First-principles data

1. LiInO2 (I4_1/amd, tetragonal): DFT-PBE mean atomic volume 12 Å^3/atom
2. Cd3Zn3STe5 (Cm, monoclinic), (001) plane strained biaxially by -1.5%, remaining dimensions unchanged: DFT-PBEsol theoretical band gap Eg 0.6 eV
3. NbHf3O8 (P2/m): rSCAN (remark: doubtful) near-Fermi-level density of states (DOS, window half-width ≈ 0.4 eV) 0.235 states/eV per atom
4. HfSiO4 (I41md), on the lattice of GeSiO4: DFT (LDA) lowest optical phonon frequency at Γ (imaginary shown as negative) -153.7 cm⁻¹, mean electronic dielectric constant ε∞ 4.275, mean long-wavelength refractive index 2.067, Δn (ne − no) 0.040; vs measured: unstrained HfSiO4 (phase not stated): electronic permittivity 3.8